near-interface Ga dangling bond backed by three N, SiO2 on the polar faces of Al0.25Ga0.75N, 0.6 Å into the Al0.25Ga0.75N from interface 1, the metal face, (0001), of Al0.25Ga0.75N against SiO2, total charge 0, reaction: Ga• + HF → Ga-F + H by LC-ωPBE (remark: one path at one site in one model; the released atom ends up bonded, not free; an end point may not be fully relaxed; the start is hardly a minimum; not checked against measurements) => relative energy of the initial state (zero: separated neutral dangling bond and HF gas molecule) -0.46 eV
near-interface Ga dangling bond backed by three N, SiO2 on the polar faces of GaN, 0.7 Å into the GaN from interface 1, the Ga face, (0001), of GaN against SiO2, total charge 0, reaction: among the atoms of Ga• + HF, a step that breaks N-Ga, Ga-F and O-H and forms Ga-H, Ga-F and Ga-O by r2SCAN+rVV10 (remark: one path at one site in one model; not checked against measurements) => relative energy of the initial state (zero: separated neutral dangling bond and HF gas molecule) -1.50 eV, energy change from the isolated neutral dangling bond and gaseous HF to the final state -0.31 eV, ΔE_rxn (separated reactants → separated products) 0.50 eV
an As dangling bond (backed by one Al, one Ga and one In) near the interface of Al2O3 on As-terminated In0.5Ga0.5As(001), 1.1 Å into the In0.5Ga0.5As from interface 1, the upper As-terminated (001) face of In0.5Ga0.5As against Al2O3, total charge 0, reaction: among the atoms of As• + HF, a step that breaks F-H and forms As-H by LC-ωPBE (remark: one path at one site in one model; not checked against measurements) => relative energy of the initial state (zero: separated neutral dangling bond and HF gas molecule) 0.09 eV, energy change from the isolated neutral dangling bond and gaseous HF to the final state -0.86 eV, ΔE_rxn (separated reactants → separated products) 0.84 eV
SiO2/Si(110) interface, Si dangling bond (backed by three Si, a centre of the Pb family) near the interface, 0.7 Å into the Si from interface 2, total charge 0, reaction: Si• + HF → Si-F + H by r2SCAN+rVV10 (remark: one path at one site in one model; the released atom ends up bonded, not free; an end point may not be fully relaxed; the path dips below its start; not checked against measurements) => relative energy of the initial state (zero: separated neutral dangling bond and HF gas molecule) 0.11 eV